First-principles data

2H-aluminium nitride, P_N defect, energetically preferred configuration in each charge state by r²SCAN (remark: not checked against measurements) → lowest of the three principal elastic dipole components, charge +1, Fermi level pinned to the VBM (positive = lattice dilation) 18.8 eV, elastic dipole tensor, middle principal component, q = +1, E_F at VBM, positive if the defect expands the lattice 19.2 eV, largest principal value of the elastic dipole tensor in charge state +1 with the Fermi level at the VBM (positive for lattice expansion) 19.2 eV
alpha-quartz silicon(IV) oxide, Se_O defect, energetically preferred configuration in each charge state by DD-r2SCAN (remark: the supercell may bias an open shell's anisotropy; not checked against measurements) → lowest of the three principal elastic dipole components, charge +1, Fermi level pinned to the VBM (positive = lattice dilation) 1.0 eV, elastic dipole tensor, middle principal component, q = +1, E_F at VBM, positive if the defect expands the lattice 3.0 eV, largest principal value of the elastic dipole tensor in charge state +1 with the Fermi level at the VBM (positive for lattice expansion) 10.3 eV